Calculated properties

HSE06-D3(BJ)//r2SCAN+rVV10 gives the reaction Si-H* + BCl3 → Si-BCl2* + HCl (ligand exchange on a hydrogen-ended surface) on Si(100) (2×1) surface with two H per dimer, one on each dimer atom (lateral cell area of 1.18 nm²) (remark: not checked against measurements) a transition-state energy relative to the adsorbed state of 1.46 eV, an apparent activation energy (TS relative to the separated reactants) of 1.10 eV, a reverse barrier from the adsorbed products of 0.87 eV and an energetic span δE, max(E_j − E_i) with state j after state i, desorption included of 1.46 eV.

ωB97M-V//r2SCAN+rVV10 gives the reaction O-H* + SiHCl3 → O-SiHCl2* + HCl (first ligand exchange) on silanol-terminated SiO2(101) in the α-cristobalite structure, α_OH = 4.9 OH/nm² (single silanols only) (lateral cell area of 1.63 nm²) (remark: r2SCAN+rVV10 missed its lab check on barriers) a transition-state energy relative to the adsorbed state of 0.79 eV, an apparent activation energy (TS relative to the separated reactants) of 0.34 eV, a reverse barrier from the adsorbed products of 1.12 eV and an energetic span δE, max(E_j − E_i) with state j after state i, desorption included of 0.79 eV.